When a neutral N vacancy in ordered Sc0.8In0.2N [I4/m] is calculated with r2SCAN meta-GGA, the M_tot(with vacancy) − M_tot(pristine) is 0.00 Bohr magnetons.

We ran G0W0 with spin-orbit coupling on Na2HfTe3 [R-3] and found that its calculated energy band gap is 1.59 eV.